{"formula": "Sc at the (114)[1-10] Σ9 STGB of bcc Mo", "case": "substituting for Mo, 1.19 solute atoms per nm²", "xc": "DFT-r2SCAN", "min. Sc-Mo interatomic distance, d_min [Å]": 2.82, "scandium solute charge by Bader partitioning [e]": 1.54, "expansion normal to the boundary relative to the clean boundary [Å]": 0.05}